Simulation summary

Q: What does SevenNet-0 (machine-learned potential) give for cubic Cl8Li6Zn (#225)?
A: The lowest Γ-point phonon frequency excluding acoustic modes (imaginary reported as negative) is 101.1 cm^-1.